r²SCAN predicts that Sc3Ni2AuSnSb2 (P3m1, no. 156) has a density of 7.48 g/cm³, an energy above competing phases of 36 meV/atom and a cohesive energy of 4.57 eV/atom.
r²SCAN+rVV10 predicts that In4TeSe2 (Pnnm, no. 58) has a density of 6.08 g/cm³, an energy above competing phases of 19 meV/atom and a cohesive energy of 3.12 eV/atom.
r²SCAN+U gives copper(II) oxide (CuO) (P42/mmc, no. 131) a density of 6.11 g/cm³ and an energy above competing phases of 9 meV/atom. Experiment gives CuO (monoclinic, C2/c) a density of 6.4 g/cm³ (298 K).
r²SCAN gives Al4Ti3SnTa2Nb2O24 (Pm) a density of 5.73 g/cm³, an energy above competing phases of 34 meV/atom and a cohesive energy of 6.61 eV/atom.
r²SCANh gives SrLaNi2O6 (Fm-3m, no. 225) a density of 6.70 g/cm³ and an energy above competing phases of 76 meV/atom.
r²SCAN+U gives Sc3VO6 (R-3) a density of 4.07 g/cm³ and an energy above competing phases of 3 meV/atom.
r²SCAN predicts that LiAg3Si2P4 (C2, no. 5) has a density of 4.66 g/cm³, an energy above competing phases of 3 meV/atom and a cohesive energy of 3.55 eV/atom.
r²SCAN gives ordered K3Ta1.5Nb1.5O12B2 (Pm, no. 6) a density of 4.68 g/cm³, an energy above competing phases of 0 meV/atom and a cohesive energy of 6.34 eV/atom.
r²SCAN gives Li3MgGeP3 (Cm, no. 8) a density of 2.38 g/cm³, an energy above competing phases of 46 meV/atom and a cohesive energy of 3.17 eV/atom.
r²SCAN predicts that Tl2Nb2O7 (Ima2, no. 46) has a density of 7.67 g/cm³, an energy above competing phases of 23 meV/atom and a cohesive energy of 5.51 eV/atom.
rev-vdW-DF2 predicts that Rh3InBi2 (P-6, no. 174) has a density of 11.17 g/cm³ and a states at Fermi level of 0.545 per eV per atom.
r²SCANh gives NaMg6GaS8 (Fm-3m) a density of 2.90 g/cm³ and an energy above competing phases of 43 meV/atom.
r²SCAN predicts that HgZnAsCl (Pna21) has a density of 5.41 g/cm³, an energy above competing phases of 23 meV/atom and a cohesive energy of 2.10 eV/atom.
r²SCAN+rVV10 predicts that ordered Cd0.5Zn0.5Sb (P21/c, no. 14) has a density of 6.62 g/cm³, an energy above competing phases of 10 meV/atom and a cohesive energy of 2.19 eV/atom.
r²SCAN gives Sc4As2Se3 (C2/m) (no spin) a density of 4.61 g/cm³ and a cohesive energy of 4.99 eV/atom.
r²SCAN gives Na2AlTaO5 (Pnma, no. 62) a density of 5.15 g/cm³ and a cohesive energy of 5.94 eV/atom.